PBEsol gives wurtzite Si0.5Ge0.5 a mean atomic volume of 21.4 Å^3/atom. AM05 predicts that CrFeNi2 [Pmmm] has a magnetic moment per atom of 0.00 μB per atom.